Calculated properties

When La3As2Te (#164) is calculated with r2SCAN+rVV10, the heat of formation is -1.90 eV per atom.
We ran DFT (r2SCAN) on TmNi4P2 (#136) and found that its heat of formation is -0.89 eV per atom.
When Pd2PtZn (#123) is calculated with DFT (r2SCAN), the heat of formation is -0.33 eV per atom.
When C15H11NO2S (P-1) is calculated with r2SCAN+rVV10, the heat of formation is -0.11 eV per atom.